Simulation summary

## TaPd6Au (P4/mmm)
r²SCAN results
electric field gradient Vzz at Au: 4.19 ×10²¹ V/m²
asymmetry parameter of the electric field gradient at Au: 0.00

## Bi2S6O21 (P-1), tin atom occupying a bismuth lattice site (Sn_Bi), 2i site, fractional coordinates 0.33, 0.41, 0.72, growth regime where this defect forms most readily
r2SCAN with HSE06 band edges results
defect formation energy ΔHD,q (q = +1, EF = EV): -1.36 eV

## Sc3OsC3 (Cmcm), Os-189 Mossbauer data
r²SCAN results
Mössbauer quadrupole coupling of osmium: -30.13 mm/s
electric field gradient Vzz at Os: -42.3 ×10²¹ V/m²
asymmetry parameter of the electric field gradient at Os: 0.45

## Y4Pd2O (I4/mmm)
r²SCAN results
asymmetry parameter of the electric field gradient at O: 0.03

## Na4UPu3S8 (R-3m)
r²SCAN results
opposite-spin valence band edge below the VBM: 2.40 eV
CBM offset between the two spin channels: 0.95 eV

## AlAs (100) grown on BiSe2 (100)
r2SCAN+rVV10 with HSE06 band edges results
Ev(film) - Ev(substrate): -0.66 eV
Ec(film) - Ec(substrate): 0.62 eV

## MgCoFeO4 (P4122)
r2SCAN+U results
closest Fe–O contact distance: 1.89 angstrom
closest Co–O contact distance: 1.92 angstrom
closest Mg–O contact distance: 2.04 angstrom

## CaIrZnGe2 (I-4m2)
r²SCAN results
size of the Ir NMR quadrupolar coupling CQ: 148 MHz
position of the highest-frequency peak in the iridium NQR spectrum: 73.9 MHz

## Sr2ZrIrO6 (P21/c)
r²SCAN results
Ir spin moment magnitude (with SOC): 0.12 μB
net spin moment μS from a spin-orbit calculation: 0.04 μB per formula unit

## CoPd7 (Fm-3m)
r²SCAN results
C_abs/V of a small sphere in water (400–700 nm): 16 μm²/μm³
C_abs/V of a small sphere in water (700–1350 nm): 3.2 μm²/μm³

## IrMoSe4 (P1)
r2SCAN+rVV10 results
Ir 5d orbital occupancy per atom: 7.6
iridium 5d band centre (filled states only, valence band top at zero): -3.54 eV
Mo 4d orbital occupancy per atom: 5.1
molybdenum 4d band centre (filled states only, valence band top at zero): -2.94 eV
Se 4p orbital occupancy per atom: 4.2
selenium 4p band centre (filled states only, valence band top at zero): -3.50 eV

## CaAuZn4 (Cmcm)
r²SCAN results
size of the Au NMR quadrupolar coupling CQ: 168 MHz
position of the highest-frequency peak in the gold NQR spectrum: 93.2 MHz

## Au2GeTe3 (Cmc21)
r2SCAN+rVV10 results
electric field gradient Vzz at Au: 7.91 ×10²¹ V/m²
asymmetry parameter of the electric field gradient at Au: 0.54
size of the Au NMR quadrupolar coupling CQ: 105 MHz
position of the highest-frequency peak in the gold NQR spectrum: 54.8 MHz

## platinum disulphide (R-3m), chlorine atom occupying a sulfur lattice site (Cl_S)
HSE results
(+1/0) donor level above the valence band: 1.28 eV
(+1/0) donor level below the conduction band: 0.80 eV
(0/-1) acceptor level above the valence band: 1.87 eV
(0/-1) acceptor level below the conduction band: 0.21 eV

## cubic tricalcium dinitride, temperature: 300 K
r²SCAN results
phonon frequency below which 50% of the heat is carried for a grain size of 100 nm: 83 cm-1
phonon frequency below which 90% of the heat is carried for a grain size of 100 nm: 201 cm-1

## Rb2Pt3S4 (Fmmm)
r2SCAN+rVV10 results
rms atomic displacement of rubidium per Cartesian direction at 0 K: 0.056 angstrom
rms atomic displacement of platinum per Cartesian direction at 0 K: 0.035 angstrom
rms atomic displacement of sulfur per Cartesian direction at 0 K: 0.051 angstrom

## Ca4AgZn2 (I4/mmm)
r²SCAN results
ρλ figure of merit along the worst transport axis: 18.3 ×10⁻¹⁶ Ω m²

## antiperovskite Sm3TlC
HSE results
S (undoped, 300 K): -6 μV/K
S (undoped, 600 K): 17 μV/K
S (undoped, 900 K): 23 μV/K

## Y2TiCo16 (R3m)
r2SCAN + spin-orbit coupling results
local orbital moment on Ti for spin quantisation along the c axis: -0.024 μB
m_orb(Ti) for M ∥ a: -0.025 μB

## hafnium titanate (P2/c), dysprosium atom occupying a hafnium lattice site (Dy_Hf), in the growth environment that most promotes this defect
r2SCAN with HSE06 band edges results
defect formation energy ΔHD,q (q = 0, EF = EV): 1.83 eV
defect formation energy ΔHD,q (q = -1, EF = EV): 2.44 eV

## TaN (10-10) (P-62m)/SnO2 (100) Schottky contact
r2SCAN+rVV10 with HSE06 band edges results
remark: this method failed a lab check: a barrier's change between two metals on one substrate
Schottky barrier height for electrons: -0.59 eV
Schottky barrier height for holes: 3.45 eV

## SrSn3Se4 (Pm)
r2SCAN+rVV10 results
rms displacement of Sr along the a axis at 298 K: 0.105 angstrom
square root of the b-axis mean-square displacement of Sr at 298 K: 0.100 angstrom
u_rms,∥c(Sr, 298 K): 0.131 angstrom
rms displacement of Sn along the a axis at 298 K: 0.136 angstrom
square root of the b-axis mean-square displacement of Sn at 298 K: 0.125 angstrom
u_rms,∥c(Sn, 298 K): 0.155 angstrom

## MgFeRu2C (P4/mmm)
r2SCAN + spin-orbit coupling results
anisotropy constant K: -0.14 MJ/m³
magnetocrystalline anisotropy energy: -0.055 meV per magnetic atom

## ScTi5 (P-62m)
r²SCAN results
mean Bader charge on titanium atoms: -0.17 e